We ran r²SCAN on a Zn atom (neighbours O at 1.98, 2.03, 2.07, 2.16 and 2.45 Å; nearest metal Ga at 2.91 Å; 2.51 Å from the defect) at interstitial H (charge +1; as a hydroxyl; nearest metals In at 2.5 Å, Zn at 2.5 Å, Zn at 2.7 Å, Zn at 2.7 Å and In at 2.7 Å) in amorphous InGaZnO4 (cooled at 270 K/ps) (remark: such values missed their lab check; a learned potential made the glass) and found that its C_Q (e²qQ/h) of ⁶⁷Zn is -16.1 MHz and its electric field gradient asymmetry parameter is 0.31.